Calculated properties

With r2SCAN, we obtain for BaLaAu (Cmcm) a theoretical energy gap of 0.00 eV. With r2SCAN, we obtain for HoCu4Au (F-43m) (remark: 4f levels left out) a theoretical energy gap of 0.00 eV.